amorphous InGaZnO4 surface carrying 6.9 × 10¹⁴ OH/cm², band of the skeletal bend at SiH2 bonded to N and O (mixed with the skeletal bend at N bonded to two C and Si; N-Si stretch of SiH2 bonded to N and O; one mode per cell) at the reacting site before the step O-H* + O-SiH2(NEt2)* → (O)2SiH2* + HNEt2 (earlier: SiH2(NEt2)2 binds at O-H and loses NEt2 as HNEt2), 1.2 nm² cell by rev-vdW-DF2 (remark: such values missed their lab check in r2SCAN+rVV10; one small patch, and a learned potential made the glass) -> harmonic vibrational frequency 401 cm^-1
c-Si, substitutional B atom next to a substitutional N atom, net spin 0 μB at charge 0 and 1 μB at charge -1 by HSE06 (remark: from an extrapolated curve; such barriers missed their lab check, and real ones can be far lower) -> ΔEb for hole capture, q = -1 (classical, from potential energy curves along the configuration coordinate) 1.90 eV
the gas-phase abstraction Ta(CH3)3Cl2 + SiCl3 → Ta(CH3)3Cl + SiCl4 by ωB97X-D3(BJ) -> partial atomic charge (Hirshfeld) on Ta in product 1 0.62 e, new Si–Cl bond length in the second product 2.02 Å, MBO of the newly formed Si–Cl bond in product 2 1.25, q_Hirshfeld(Si) in product 2 0.34 e
HF2⁻-mediated Si–O bond scission in the SiO2 model cluster Si(OSiH3)F2-OSiH3 in water, 2 further explicit waters, etchant at 1 mol/L, associative path by PBE0-D3(BJ)/SMD//B3LYP-D4 (remark: this method missed its lab check) -> relative Gibbs energy of TS4 (Si-O bond breaking, 25 °C, separated reactants set to zero) 17.2 kJ mol⁻¹, ΔG of the product complex vs. separated reactants (25 °C) -1.9 kJ mol⁻¹
amorphous SiO2 on amorphous InGaZnO4, In atom (bonded to 4 O at 2.12 to 2.18 Å and 1 N at 2.14 Å; bonded to the added N; 0.9 Å into the amorphous InGaZnO4 from the interface) at an O vacancy with added NH (charge 0; 1.6 Å into the amorphous InGaZnO4 from the interface) in a stack by HSE06 (remark: one small model of the interface) -> ground-state intrinsic atomic orbital (IAO) charge on the indium atom 1.21 e
α-cristobalite SiO2(101) at a hydroxyl coverage of 4.9 nm⁻² (one OH per silanol Si), reaction Y-O-H* + Sn(NMe2)4 → Y-O-Sn(NMe2)3* + HNMe2 (next cycle's ligand exchange; following O-H* + YCp3 → O-Y(C5H5)2* + CpH and then O-Y(C5H5)2* + H2O → O-Y(C5H5)(OH)* + CpH and then O-Y(C5H5)(OH)* + H2O → O-Y(OH)2* + CpH; the grafted Y is bonded to three O and one OH of the surface), 1.63 nm² cell by RPBE//r²SCAN+rVV10 (remark: not checked against measurements; a surface group had already gained or lost an atom, unlike in the equation; the starting fragment isn't quite the equation's) -> adsorption energy E_ads of the reactant (negative = exothermic) -0.05 eV, reaction energy from separated reactants to separated products -0.15 eV, reaction energy from isolated reactants to adsorbed products (before desorption) 0.06 eV, gaseous product desorption energy -0.21 eV
SiCl2* dissociation into SiCl* and Cl* on Si-terminated Mo3Si(110) with 14.8 preadsorbed F atoms per nm², 1.35 nm² cell by harmonic transition-state theory on optB88-vdW//rev-vdW-DF2 (remark: the same calculation in rev-vdW-DF2 missed its lab check on clean surfaces' barriers; the surface itself rearranges; the layer rearranges into a higher form than its reference, and a lower one may exist; the layer has a lower arrangement that the search missed; the barrier may be too high, as the path starts above the reactants' lowest state; counts from the reactant's rearranged layer; the top may be too high, as its layer is in a higher form than the reactant's; may include a further rebuilding of the surface; only an estimate, as no saddle converged) -> base-10 logarithm of the per-site reverse rate constant in s⁻¹ at 300 °C and unit coverages 1.6
C2H5 adlayer on the Al/Cu-terminated (001) surface of η2-CuAl (axis setting b < c < a), 1.23 nm² cell by rev-vdW-DF2 (remark: not checked against measurements) -> mean formation energy per adsorbate at 0.8 per nm², against CH4(g) and H2(g) 0.63 eV, mean formation energy per adsorbate at 2.4 per nm², against CH4(g) and H2(g) 0.69 eV, mean formation energy per adsorbate at 3.2 per nm², against CH4(g) and H2(g) 0.70 eV, mean formation energy per adsorbate at 4.1 per nm², against CH4(g) and H2(g) 0.72 eV, mean formation energy per adsorbate at 4.9 per nm², against CH4(g) and H2(g) 0.81 eV, mean formation energy per adsorbate at 5.7 per nm², against CH4(g) and H2(g) 0.89 eV